A substitutional chlorine impurity at the antimony site (Cl_Sb) in gallium antimonide GaSb (1×10²⁰ cm⁻³ of defects in the +2 charge state, neglecting phonon-carrier scattering) was studied in r²SCAN + T-matrix and Boltzmann transport (remark: this method missed its lab check on dopants that give free carriers; the defect's scattering is probably a little low; rough, as an atom is too loosely held to be harmonic), where its mean phonon-defect scattering rate from the force-constant change alone (0.5 THz) equals 3.5 ns⁻¹, its mean phonon-defect scattering rate from the force-constant change alone (1 THz) equals 110 ns⁻¹, its mean phonon-defect scattering rate from the force-constant change alone (1.5 THz) equals 51 ns⁻¹, its mean phonon-defect scattering rate from the force-constant change alone (2 THz) equals 55 ns⁻¹ and its mean phonon-defect scattering rate from the force-constant change alone (3 THz) equals 55 ns⁻¹. Within PBEsol (partly with r²SCAN force constants) + T-matrix and Boltzmann transport, a substitutional silver impurity at the indium site (Ag_In) in rhombohedral zinc indium gallium oxide ZnInGaO4 [R3m] (1×10²⁰ neutral defects per cm³, each with 2 unpaired electrons, host modeled as ordered) (remark: the same calculation in r2SCAN missed its lab check; leaves out scattering by the defect's spin or reorientation; the change in the bonds probably reaches beyond the atoms calculated; the real, disordered material conducts heat much less well) is found to have a mean phonon-defect scattering rate from the force-constant change alone (0.5 THz) of 0.0096 ns⁻¹, a mean phonon-defect scattering rate from the force-constant change alone (1 THz) of 0.15 ns⁻¹, a mean phonon-defect scattering rate from the force-constant change alone (1.5 THz) of 0.89 ns⁻¹, a mean phonon-defect scattering rate from the force-constant change alone (2 THz) of 2.5 ns⁻¹, a mean phonon-defect scattering rate from the force-constant change alone (3 THz) of 39 ns⁻¹ and a mean phonon-defect scattering rate from the force-constant change alone (4 THz) of 17 ns⁻¹. A substitutional gold impurity at the gallium site (Au_Ga) in gallium arsenide GaAs (charge q = 0, 2S = 2, n_def = 1×10²⁰ cm⁻³) was studied in HSE06 (partly with r²SCAN force constants) + T-matrix and Boltzmann transport (remark: the same calculation in r2SCAN missed its lab check; leaves out scattering by the defect's spin or reorientation; rough, as its electronic state depends on the k-points), where its mean phonon-defect scattering rate from the force-constant change alone (0.5 THz) equals 0.51 ns⁻¹, its mean phonon-defect scattering rate from the force-constant change alone (1 THz) equals 26 ns⁻¹, its mean phonon-defect scattering rate from the force-constant change alone (1.5 THz) equals 180 ns⁻¹, its mean phonon-defect scattering rate from the force-constant change alone (2 THz) equals 71 ns⁻¹, its mean phonon-defect scattering rate from the force-constant change alone (3 THz) equals 53 ns⁻¹ and its mean phonon-defect scattering rate from the force-constant change alone (4 THz) equals 7.0 ns⁻¹. Within PBEsol (partly with r²SCAN force constants) + T-matrix and Boltzmann transport, a substitutional chromium impurity at the gallium site (Cr_Ga) in monoclinic Ga2O3 (octahedrally coordinated Ga site, +1 charge state, spin with 2 unpaired electrons, without carrier scattering, 1e20 cm⁻³ defects) (remark: the same calculation in r2SCAN missed its lab check on dopants that give free carriers; the defect's scattering is probably a little low; leaves out scattering by the defect's spin or reorientation; the change in the bonds probably reaches beyond the atoms calculated; the longest shear waves are probably too slow; sensitive to a small gap between the defect's levels) is found to have a mean phonon-defect scattering rate from the force-constant change alone (1 THz) of 0.42 ns⁻¹. Within HSE06 (partly with r²SCAN force constants) + T-matrix and Boltzmann transport, a substitutional carbon impurity at the beryllium site (C_Be) in wurtzite BeO (1×10²⁰ cm⁻³ defects in the -2 charge state, C displaced on relaxation into an interstitial–vacancy-like pair, without phonon–carrier scattering) (remark: the same calculation in r2SCAN missed its lab check on dopants that give free carriers; the defect's scattering is probably a little low) is found to have a mean phonon-defect scattering rate from the force-constant change alone (3 THz) of 5.1 ns⁻¹, a mean phonon-defect scattering rate from the force-constant change alone (4 THz) of 27 ns⁻¹, a mean phonon-defect scattering rate from the force-constant change alone (6 THz) of 240 ns⁻¹, a mean phonon-defect scattering rate from the force-constant change alone (8 THz) of 220 ns⁻¹, a mean phonon-defect scattering rate from the force-constant change alone (12 THz) of 200 ns⁻¹ and a mean phonon-defect scattering rate from the force-constant change alone (16 THz) of 200 ns⁻¹. B on O's site in wurtzite ZnO [P63mc] (charge +3, B relaxed off the site, like an interstitial beside a vacancy, no free-carrier scattering, 1e20 defects/cm³) was studied in r²SCAN + T-matrix and Boltzmann transport (remark: this method missed its lab check on dopants that give free carriers; the defect's scattering is probably a little low; the longest shear waves are probably too slow), where its mean phonon-defect scattering rate from the force-constant change alone (0.5 THz) equals 0.42 ns⁻¹ and its mean phonon-defect scattering rate from the force-constant change alone (1 THz) equals 5.7 ns⁻¹. A substitutional titanium impurity (Ti_C) in cubic C [Fd-3m] (1 × 10²⁰ cm⁻³ defects in the -1 charge state, 1 unpaired electron each, excluding scattering by free carriers) was studied in r²SCAN + T-matrix and Boltzmann transport (remark: this method missed its lab check on dopants that give free carriers; leaves out scattering by the defect's spin or reorientation; rough, as its electronic state depends on the k-points), where its mean phonon-defect scattering rate from the force-constant change alone (4 THz) equals 2.0 ns⁻¹, its mean phonon-defect scattering rate from the force-constant change alone (6 THz) equals 17 ns⁻¹, its mean phonon-defect scattering rate from the force-constant change alone (8 THz) equals 360 ns⁻¹, its mean phonon-defect scattering rate from the force-constant change alone (12 THz) equals 160 ns⁻¹, its mean phonon-defect scattering rate from the force-constant change alone (16 THz) equals 210 ns⁻¹ and its mean phonon-defect scattering rate from the force-constant change alone (24 THz) equals 120 ns⁻¹. Within r²SCAN + T-matrix and Boltzmann transport, a substitutional tungsten impurity at the aluminum site (W_Al) in aluminum nitride AlN (1 × 10²⁰ cm⁻³ defects in the +2 charge state, 1 unpaired electron each, excluding scattering by free carriers) (remark: this method missed its lab check on dopants that give free carriers; the defect's scattering is probably a little low; leaves out scattering by the defect's spin or reorientation; the force constants are rough) is found to have a mean phonon-defect scattering rate from the force-constant change alone (2 THz) of 1.5 ns⁻¹, a mean phonon-defect scattering rate from the force-constant change alone (3 THz) of 13 ns⁻¹, a mean phonon-defect scattering rate from the force-constant change alone (4 THz) of 130 ns⁻¹, a mean phonon-defect scattering rate from the force-constant change alone (6 THz) of 110 ns⁻¹, a mean phonon-defect scattering rate from the force-constant change alone (8 THz) of 93 ns⁻¹ and a mean phonon-defect scattering rate from the force-constant change alone (12 THz) of 97 ns⁻¹. Fluorine in an interstitial position (F_i) in alpha-Al2O3 [R-3c] (1×10²⁰ cm⁻³ of defects in the +1 charge state, neglecting phonon-carrier scattering) was studied in r²SCAN + T-matrix and Boltzmann transport (remark: this method missed its lab check on dopants that give free carriers; the defect's scattering is probably a little low), where its mean phonon-defect scattering rate from the force-constant change alone (2 THz) equals 2.3 ns⁻¹, its mean phonon-defect scattering rate from the force-constant change alone (3 THz) equals 18 ns⁻¹, its mean phonon-defect scattering rate from the force-constant change alone (4 THz) equals 150 ns⁻¹, its mean phonon-defect scattering rate from the force-constant change alone (6 THz) equals 130 ns⁻¹, its mean phonon-defect scattering rate from the force-constant change alone (8 THz) equals 120 ns⁻¹ and its mean phonon-defect scattering rate from the force-constant change alone (12 THz) equals 140 ns⁻¹. Within PBEsol (partly with r²SCAN force constants) + T-matrix and Boltzmann transport, a substitutional potassium impurity at the silicon site (K_Si) in 4H-SiC [P63mc] (1×10²⁰ defects per cm³ on Si k sites of the 4H polytype, +1 charge state, 2 unpaired electrons each, excluding scattering by free carriers) (remark: the same calculation in r2SCAN missed its lab check on dopants that give free carriers; the defect's scattering is probably a little low; leaves out scattering by the defect's spin or reorientation; from a small supercell, whose images affect the defect strongly) is found to have a mean phonon-defect scattering rate from the force-constant change alone (2 THz) of 3.4 ns⁻¹, a mean phonon-defect scattering rate from the force-constant change alone (3 THz) of 61 ns⁻¹, a mean phonon-defect scattering rate from the force-constant change alone (4 THz) of 180 ns⁻¹, a mean phonon-defect scattering rate from the force-constant change alone (6 THz) of 160 ns⁻¹, a mean phonon-defect scattering rate from the force-constant change alone (8 THz) of 160 ns⁻¹ and a mean phonon-defect scattering rate from the force-constant change alone (12 THz) of 110 ns⁻¹. Within HSE06 (partly with r²SCAN force constants) + T-matrix and Boltzmann transport, cobalt in an interstitial position (Co_i) in zinc-blende BP (charge state +1, 2 unpaired electrons, free-carrier scattering neglected, defect concentration 1 × 10²⁰ cm⁻³) (remark: the same calculation in r2SCAN missed its lab check on dopants that give free carriers; leaves out scattering by the defect's spin or reorientation; from a small supercell, whose images affect the defect strongly) is found to have a mean phonon-defect scattering rate from the force-constant change alone (1.5 THz) of 0.012 ns⁻¹, a mean phonon-defect scattering rate from the force-constant change alone (2 THz) of 0.038 ns⁻¹, a mean phonon-defect scattering rate from the force-constant change alone (3 THz) of 0.20 ns⁻¹, a mean phonon-defect scattering rate from the force-constant change alone (4 THz) of 0.72 ns⁻¹, a mean phonon-defect scattering rate from the force-constant change alone (6 THz) of 6.9 ns⁻¹ and a mean phonon-defect scattering rate from the force-constant change alone (8 THz) of 45 ns⁻¹. A substitutional chlorine impurity at the phosphorus site (Cl_P) in indium phosphide InP (neutral, off-site Cl, vacancy–interstitial-like, defect concentration 1×10²⁰ cm⁻³) was studied in PBEsol (partly with r²SCAN force constants) + T-matrix and Boltzmann transport (remark: the same calculation in r2SCAN missed its lab check; rough, as an atom is too loosely held to be harmonic), where its mean phonon-defect scattering rate from the force-constant change alone (0.5 THz) equals 1.0 ns⁻¹, its mean phonon-defect scattering rate from the force-constant change alone (1 THz) equals 100 ns⁻¹, its mean phonon-defect scattering rate from the force-constant change alone (1.5 THz) equals 90 ns⁻¹, its mean phonon-defect scattering rate from the force-constant change alone (2 THz) equals 87 ns⁻¹ and its mean phonon-defect scattering rate from the force-constant change alone (3 THz) equals 67 ns⁻¹. Within r²SCAN + T-matrix and Boltzmann transport, arsenic in an interstitial position (As_i) in magnesium oxide MgO (1×10²⁰ cm⁻³ of defects in the -1 charge state, neglecting phonon-carrier scattering) (remark: this method missed its lab check on dopants that give free carriers; the defect's scattering is probably a little low) is found to have a mean phonon-defect scattering rate from the force-constant change alone (2 THz) of 30 ns⁻¹, a mean phonon-defect scattering rate from the force-constant change alone (3 THz) of 440 ns⁻¹, a mean phonon-defect scattering rate from the force-constant change alone (4 THz) of 540 ns⁻¹, a mean phonon-defect scattering rate from the force-constant change alone (6 THz) of 370 ns⁻¹, a mean phonon-defect scattering rate from the force-constant change alone (8 THz) of 260 ns⁻¹ and a mean phonon-defect scattering rate from the force-constant change alone (12 THz) of 350 ns⁻¹. Within r²SCAN + T-matrix and Boltzmann transport, a substitutional chromium impurity at the indium site (Cr_In) in indium arsenide InAs (charge state +1, 2 unpaired electrons, free-carrier scattering neglected, defect concentration 1 × 10²⁰ cm⁻³) (remark: this method missed its lab check on dopants that give free carriers; the defect's scattering is probably a little low; leaves out scattering by the defect's spin or reorientation; the host's gap nearly or wholly closes in this functional) is found to have a mean phonon-defect scattering rate from the force-constant change alone (0.5 THz) of 0.096 ns⁻¹, a mean phonon-defect scattering rate from the force-constant change alone (1 THz) of 2.6 ns⁻¹, a mean phonon-defect scattering rate from the force-constant change alone (1.5 THz) of 21 ns⁻¹ and a mean phonon-defect scattering rate from the force-constant change alone (2 THz) of 51 ns⁻¹. Rh on Si's site in beta-Si3N4 [P63/m] (charge +1, no free-carrier scattering, 1e20 defects/cm³) was studied in PBEsol (partly with r²SCAN force constants) + T-matrix and Boltzmann transport (remark: the same calculation in r2SCAN missed its lab check on dopants that give free carriers; the defect's scattering is probably a little low; this method makes the pure crystal's conductivity far too high), where its mean phonon-defect scattering rate from the force-constant change alone (2 THz) equals 2.5 ns⁻¹, its mean phonon-defect scattering rate from the force-constant change alone (3 THz) equals 26 ns⁻¹, its mean phonon-defect scattering rate from the force-constant change alone (4 THz) equals 67 ns⁻¹, its mean phonon-defect scattering rate from the force-constant change alone (6 THz) equals 180 ns⁻¹, its mean phonon-defect scattering rate from the force-constant change alone (8 THz) equals 140 ns⁻¹ and its mean phonon-defect scattering rate from the force-constant change alone (12 THz) equals 110 ns⁻¹. Iron in an interstitial position (Fe_i) in gallium nitride GaN (charge state +2, 4 unpaired electrons, free-carrier scattering neglected, defect concentration 1 × 10²⁰ cm⁻³) was studied in HSE06 (partly with r²SCAN force constants) + T-matrix and Boltzmann transport (remark: the same calculation in r2SCAN missed its lab check on dopants that give free carriers; the defect's scattering is probably a little low; leaves out scattering by the defect's spin or reorientation; the force constants are rough), where its mean phonon-defect scattering rate from the force-constant change alone (1 THz) equals 0.15 ns⁻¹, its mean phonon-defect scattering rate from the force-constant change alone (1.5 THz) equals 0.94 ns⁻¹, its mean phonon-defect scattering rate from the force-constant change alone (2 THz) equals 4.0 ns⁻¹, its mean phonon-defect scattering rate from the force-constant change alone (3 THz) equals 55 ns⁻¹, its mean phonon-defect scattering rate from the force-constant change alone (4 THz) equals 150 ns⁻¹ and its mean phonon-defect scattering rate from the force-constant change alone (6 THz) equals 130 ns⁻¹. P on Te's site in ZnTe [F-43m] (charge -1, no free-carrier scattering, 1e20 defects/cm³) was studied in PBEsol (partly with r²SCAN force constants) + T-matrix and Boltzmann transport (remark: the same calculation in r2SCAN missed its lab check on dopants that give free carriers; the defect's scattering is probably a little low), where its mean phonon-defect scattering rate from the force-constant change alone (0.5 THz) equals 0.016 ns⁻¹, its mean phonon-defect scattering rate from the force-constant change alone (1 THz) equals 0.68 ns⁻¹, its mean phonon-defect scattering rate from the force-constant change alone (1.5 THz) equals 11 ns⁻¹ and its mean phonon-defect scattering rate from the force-constant change alone (2 THz) equals 17 ns⁻¹. Copper in an interstitial position (Cu_i) in aluminum antimonide AlSb (1×10²⁰ cm⁻³ of defects in the +1 charge state, neglecting phonon-carrier scattering) was studied in PBEsol (partly with r²SCAN force constants) + T-matrix and Boltzmann transport (remark: the same calculation in r2SCAN missed its lab check on dopants that give free carriers; the defect's scattering is probably a little low; rough, as an atom is too loosely held to be harmonic), where its mean phonon-defect scattering rate from the force-constant change alone (0.5 THz) equals 0.014 ns⁻¹, its mean phonon-defect scattering rate from the force-constant change alone (1 THz) equals 0.45 ns⁻¹, its mean phonon-defect scattering rate from the force-constant change alone (1.5 THz) equals 18 ns⁻¹, its mean phonon-defect scattering rate from the force-constant change alone (2 THz) equals 39 ns⁻¹ and its mean phonon-defect scattering rate from the force-constant change alone (3 THz) equals 32 ns⁻¹. A substitutional boron impurity at the indium site (B_In) in bixbyite In2O3 (C2-symmetric In site, q = +3, 1 unpaired electron(s), off-centre B, no free-carrier scattering, 1×10²⁰ cm⁻³) was studied in r²SCAN + T-matrix and Boltzmann transport (remark: this method missed its lab check on dopants that give free carriers; the defect's scattering is probably a little low; leaves out scattering by the defect's spin or reorientation), where its mean phonon-defect scattering rate from the force-constant change alone (0.5 THz) equals 0.15 ns⁻¹, its mean phonon-defect scattering rate from the force-constant change alone (1 THz) equals 2.7 ns⁻¹, its mean phonon-defect scattering rate from the force-constant change alone (1.5 THz) equals 18 ns⁻¹, its mean phonon-defect scattering rate from the force-constant change alone (2 THz) equals 71 ns⁻¹, its mean phonon-defect scattering rate from the force-constant change alone (3 THz) equals 150 ns⁻¹ and its mean phonon-defect scattering rate from the force-constant change alone (4 THz) equals 130 ns⁻¹. Magnesium in an interstitial position (Mg_i) in zinc-blende AlP (1×10²⁰ cm⁻³ of defects in the +2 charge state, neglecting phonon-carrier scattering) was studied in r²SCAN + T-matrix and Boltzmann transport (remark: this method missed its lab check on dopants that give free carriers; the defect's scattering is probably a little low), where its mean phonon-defect scattering rate from the force-constant change alone (1 THz) equals 0.037 ns⁻¹, its mean phonon-defect scattering rate from the force-constant change alone (1.5 THz) equals 0.24 ns⁻¹, its mean phonon-defect scattering rate from the force-constant change alone (2 THz) equals 0.93 ns⁻¹, its mean phonon-defect scattering rate from the force-constant change alone (3 THz) equals 8.5 ns⁻¹, its mean phonon-defect scattering rate from the force-constant change alone (4 THz) equals 58 ns⁻¹ and its mean phonon-defect scattering rate from the force-constant change alone (6 THz) equals 140 ns⁻¹. Within HSE06 (partly with r²SCAN force constants) + T-matrix and Boltzmann transport, W on Ge's site in rutile GeO2 [P42/mnm] (charge +2, no free-carrier scattering, 1e20 defects/cm³) (remark: the same calculation in r2SCAN missed its lab check on dopants that give free carriers; the defect's scattering is probably a little low) is found to have a mean phonon-defect scattering rate from the force-constant change alone (1.5 THz) of 0.69 ns⁻¹, a mean phonon-defect scattering rate from the force-constant change alone (2 THz) of 62 ns⁻¹, a mean phonon-defect scattering rate from the force-constant change alone (3 THz) of 12 ns⁻¹, a mean phonon-defect scattering rate from the force-constant change alone (4 THz) of 54 ns⁻¹, a mean phonon-defect scattering rate from the force-constant change alone (6 THz) of 75 ns⁻¹ and a mean phonon-defect scattering rate from the force-constant change alone (8 THz) of 74 ns⁻¹. Within PBEsol (partly with r²SCAN force constants) + T-matrix and Boltzmann transport, a substitutional iridium impurity (Ir_Ge) in Ge (1 × 10²⁰ cm⁻³ neutral defects, each with 1 unpaired spin) (remark: the same calculation in r2SCAN missed its lab check; leaves out scattering by the defect's spin or reorientation; from a small supercell, whose images affect the defect strongly; the host's gap nearly or wholly closes in this functional; sensitive to a small gap between the defect's levels) is found to have a mean phonon-defect scattering rate from the force-constant change alone (0.5 THz) of 0.17 ns⁻¹, a mean phonon-defect scattering rate from the force-constant change alone (1 THz) of 4.3 ns⁻¹, a mean phonon-defect scattering rate from the force-constant change alone (1.5 THz) of 87 ns⁻¹, a mean phonon-defect scattering rate from the force-constant change alone (2 THz) of 58 ns⁻¹, a mean phonon-defect scattering rate from the force-constant change alone (3 THz) of 64 ns⁻¹ and a mean phonon-defect scattering rate from the force-constant change alone (4 THz) of 6.4 ns⁻¹. Within PBEsol (partly with r²SCAN force constants) + T-matrix and Boltzmann transport, copper in an interstitial position (Cu_i) in Si (1 × 10²⁰ cm⁻³ neutral defects, each with 1 unpaired spin) (remark: the same calculation in r2SCAN missed its lab check; leaves out scattering by the defect's spin or reorientation; sensitive to a small gap between the defect's levels) is found to have a mean phonon-defect scattering rate from the force-constant change alone (1 THz) of 0.059 ns⁻¹, a mean phonon-defect scattering rate from the force-constant change alone (1.5 THz) of 0.36 ns⁻¹, a mean phonon-defect scattering rate from the force-constant change alone (2 THz) of 1.7 ns⁻¹, a mean phonon-defect scattering rate from the force-constant change alone (3 THz) of 130 ns⁻¹, a mean phonon-defect scattering rate from the force-constant change alone (4 THz) of 49 ns⁻¹ and a mean phonon-defect scattering rate from the force-constant change alone (6 THz) of 31 ns⁻¹.